formula & symmetry & theory & result \\
\hline
Ca6Ga2NF & Fm-3m, #225 & r²SCAN & log-log slope of magnetic moment versus volume -0.16; bulk modulus under hydrostatic loading 46.3 GPa \\
La2ZnPdO6 & P2_1/c, #14 & r²SCAN & ⟨q_Bader⟩(La) 2.17 e; ⟨q_Bader⟩(Zn) 1.40 e; ⟨q_Bader⟩(Pd) 1.42 e; ⟨q_Bader⟩(O) -1.19 e \\
TiNbB4 & Immm, #71 & r²SCAN & volume-specific absorption cross-section σ_abs/V of a small sphere in H₂O (400–700 nm) 17 μm²/μm³; volume-specific absorption cross-section σ_abs/V of a small sphere in H₂O (700–1350 nm) 5.3 μm²/μm³ \\
Ca2PdZn4Ga3 & P-4m2, #115 & r²SCAN & ⟨q_Bader⟩(Ca) 1.41 e; ⟨q_Bader⟩(Pd) -0.78 e; ⟨q_Bader⟩(Zn) -0.19 e; ⟨q_Bader⟩(Ga) -0.44 e \\
LaYAl & P-6m2, #187 & r²SCAN & calculated VBM–CBM gap 0.0 eV \\
HfFe2Al10 & Cmcm, #63 & r²SCAN & electronic DOS at the Fermi energy 0.23 per eV per atom \\
ScOsGe & P-62m, #189 & r²SCAN & shear modulus 100 GPa; modulus of elasticity 254 GPa; Poisson's ratio 0.26; density ρ 10.6 g/cm³; bulk modulus under hydrostatic loading 175 GPa; AU 0.80 \\
SrRh2Zn2 & I4/mmm & r²SCAN & reflectance at a wavelength of 450 nm 56 %; reflectance at a wavelength of 550 nm 57 %; reflectance at a wavelength of 633 nm 57 %; reflectance at a wavelength of 650 nm 57 % \\